First-principles data

| crystal | symmetry | case | theory | result |
|---|---|---|---|---|
| kyanite (Al$_2$SiO$_5$) | P$\bar{1}$ | -1.6% uniaxial deformation along [100] | r²SCAN | longest center-to-vertex distance in the O coordination polyhedron 1.980 Å; mean ε$_{trans}$ 0.297 % |
| HfTaTi$_2$O$_8$ | C2/m | (001) in-plane biaxial strain of +3% | r²SCAN | longest center-to-vertex distance in the O coordination polyhedron 2.099 Å; out-of-plane strain ε$_⊥$ for the (001) orientation -3.638 % |
| AuCuO | P2$_1$/m | (100) in-plane biaxial strain of +1% | HSE06 | longest center-to-vertex distance in the O coordination polyhedron 2.063 Å |
| La$_4$PdO$_7$ | C2/m | -3% uniaxial deformation along [100] | r²SCAN | longest center-to-vertex distance in the O coordination polyhedron 2.470 Å; mean ε$_{trans}$ 1.294 % |
| MnO | Cm | at p = 4 GPa | r²SCAN | longest center-to-vertex distance in the O coordination polyhedron 2.016 Å; relative volume change -3.300 % |
| C$_{22}$H$_{18}$N$_4$O$_6$S$_2$ | P2$_1$/c | +1.5% uniaxial deformation along [100] | HSE06+D3 | longest center-to-vertex distance in the O coordination polyhedron 1.228 Å |
| chlorothiazide (C$_7$H$_6$ClN$_3$O$_4$S$_2$) | P1 | (001) in-plane biaxial strain of +0.5% | HSE06+D3 | longest center-to-vertex distance in the O coordination polyhedron 1.427 Å |
| La4PtO8 | Cmmm | - | HSE06 | longest center-to-vertex distance in the O coordination polyhedron 2.184 Å |